crystal  space group  method  remark  result
C15 NbCr2  Fd-3m  MS2  -  density of states within about 0.2 eV of the Fermi level 1.021 states/eV per atom
In4N2PAs  I-4, No. 82  r2SCAN  -  volume 20.6 Å³/atom
Hf2PbAs3  P-4m2, No. 115  vdW-DF3-opt1  -  density of states within about 0.4 eV of the Fermi level 0.401 states/eV per atom
BaMg3  Pmmm, No. 47  HSE06  doubtful: it includes the strain energy of another functional's geometry  formation energy 0.03 eV/atom